At the HSEsol level, a (110)-oriented surface of CuPtSb (F-43m) (10.7 Å film) shows a density of states within about 0.2 eV of the Fermi level of 0.398 states/eV per atom.

At the r²SCAN level, a (100) slab of Zr2AlSi2 (about 8 Å thick (on the ordered crystal's own axes)) shows a density of states within about 0.2 eV of the Fermi level of 0.503 states/eV per atom.

According to rMGGAC, a (001)-oriented surface of VMo4 (C2/m) (5.3 Å film) has a density of states within about 0.2 eV of the Fermi level of 0.906 states/eV per atom.

At the r²SCAN+D3(BJ)-ATM+SOC level, a (001)-oriented surface of AgAl (P21/m) (19.9 Å film) shows a density of states within about 0.2 eV of the Fermi level of 0.242 states/eV per atom.

According to rVV10, an atomically thin sheet of Sn2Se3 (R-3m) (1 layer) has a density of states within about 0.2 eV of the Fermi level of 0.520 states/eV per atom.

At the PBEsol level, the (100) surface of Ag4Zn3 (I4/mmm) (7.6 Å film) shows a density of states within about 0.2 eV of the Fermi level of 0.361 states/eV per atom.

According to PBEsol, a (10-10)-oriented surface of Zr3IrGa5 (P-62m) (5.7 Å film) has a density of states within about 0.2 eV of the Fermi level of 0.631 states/eV per atom.

According to HSEsol, a (010)-oriented surface of SrRhBi (P21/m) (11.3 Å film) has a density of states within about 0.2 eV of the Fermi level of 0.466 states/eV per atom.

According to PBEsol, a (001)-oriented surface of ScCu2Si (Cmcm) (9.5 Å film) has a density of states within about 0.2 eV of the Fermi level of 0.345 states/eV per atom.

According to LDA, a (100)-oriented surface of Cu8Al3 (C2/m) (8.0 Å film) (remark: doubtful) has a density of states within about 0.2 eV of the Fermi level of 0.353 states/eV per atom.

According to rVV10, an atomically thin sheet of Ge3Te4 (R-3m) (1 layer) (remark: doubtful) has a density of states within about 0.2 eV of the Fermi level of 0.690 states/eV per atom.

At the LDA level, a (10-10) slab of CaSn2 (about 12 Å thick, with Ga for the outermost Sn) (remark: doubtful) shows a density of states within about 0.2 eV of the Fermi level of 0.392 states/eV per atom.

According to r²SCAN, a (0001) film of VCo3 (about 14 Å thick, with Fe for the outermost Co) (remark: doubtful) has a density of states within about 0.2 eV of the Fermi level of 0.620 states/eV per atom, a spin polarisation near the Fermi level of -76.74 % and a largest spin moment on one atom of 2.585 μB.

At the HSEsol level, the (101) surface of RhCu4Zn5 (P4/mmm) (11.6 Å film) (remark: doubtful) shows a density of states within about 0.2 eV of the Fermi level of 0.282 states/eV per atom.

According to LDA (VWN), the (110) surface of Ca2BiAs (P4/mmm) (12.5 Å film) has a density of states within about 0.2 eV of the Fermi level of 0.523 states/eV per atom.

According to MGGAC, a (110)-oriented surface of Ta2MoFe (Fm-3m) (6.6 Å film) (remark: doubtful) has a density of states within about 0.2 eV of the Fermi level of 0.809 states/eV per atom.

At the PBEsol level, a (10-10)-oriented surface of D019 Ni3Sn (13.6 Å film) shows a density of states within about 0.2 eV of the Fermi level of 0.912 states/eV per atom.

According to r²SCAN+SOC, a (010)-oriented surface of IrPdSi2 (P21/m) (10.5 Å film) has a density of states within about 0.2 eV of the Fermi level of 0.346 states/eV per atom.

According to r²SCAN, a (110)-oriented surface of Fe5Si (P4/mmm) (7.9 Å film) has a density of states within about 0.2 eV of the Fermi level of 0.657 states/eV per atom, a spin polarisation near the Fermi level of -40.77 % and a largest spin moment on one atom of 3.006 μB.

At the r²SCAN+rVV10 level, MnIr3 (Pm-3m) shows a density of states within about 0.2 eV of the Fermi level of 1.078 states/eV per atom, a mean Fermi velocity of 3.509 10⁵ m/s, a spin polarisation near the Fermi level of 64.82 % and a largest spin moment on one atom of 3.302 μB.

At the PBEsol level, the (010) surface of MnPt6Zn5 (Cmmm) (6.0 Å film) (remark: not the ground state; doubtful) shows a density of states within about 0.2 eV of the Fermi level of 0.297 states/eV per atom.

According to HSE06, the (010) surface of Pt5PdGe2Si (Amm2) (17.1 Å film) has a density of states within about 0.2 eV of the Fermi level of 0.190 states/eV per atom.

According to r²SCAN, a (110) slab of NbRuRhAl (about 8 Å thick, with Ti for the outermost Al) has a density of states within about 0.2 eV of the Fermi level of 0.745 states/eV per atom.

At the r²SCAN+SOC level, an atomically thin sheet of ordered ZrSe0.75Te1.25 (Pm) (2 layers) shows a density of states within about 0.2 eV of the Fermi level of 0.128 states/eV per atom.